First-principles data

## rhombohedral Li2NaSb (#160), using the NaLi2As cell parameters
HSE06 hybrid DFT results
calculated band gap: 0.7 eV

## tetragonal MnHg2MgTe4 (#115)
HSE06 hybrid DFT results
remark: not the ground state
ΔHf: -0.6 eV per atom

## Ca2CdNSb (P4/mmm)
PET-MAD-S 1.6 (machine-learned potential) results
frequency of the lowest Γ-point optical mode (negative values denote imaginary frequencies): 27.94 cm^-1

## monoclinic AuPdPt4 (#10)
DFT-LDA results
remark: doubtful: it includes the strain energy of another functional's geometry
mixing enthalpy with respect to I4/mmm Pt2Pd and I4/mmm Pt2Au: -6.087 meV per atom